First-principles data

| Compound | Case | Functional | Remark | ZPE correction to the energy of the unreacted molecule next to the bond (relative to the free gas and bare glass) [eV] |
|---|---|---|---|---|
| amorphous hydrogenated silicon with 10 at.% hydrogen content (simulated as H12Si108) | reaction Si-Si + HBr → Si-Br + H-Si of one molecule with one Si-Si bond, at one 2.33 Å bond picked for a low transition state, with the attacked Si bonded to 4 Si, and the leaving Si to 4 Si at angles of 89°, 111° and 134° to the bond | r2SCAN+rVV10 | a learned potential made the glass; some cells of the glass have a lower form | 0.01 |
| ordinary-density a-SiO2 constructed with a bond-switching algorithm | reaction Si-O + HBr → Si-Br + H-O of one molecule with one Si-O bond, at one 1.62 Å bond picked for a low transition state, with the attacked Si bonded to 4 O, and the leaving O to 2 Si at an angle of 122° to the bond | r2SCAN+rVV10 | the glass is a bond-switching model | 0.05 |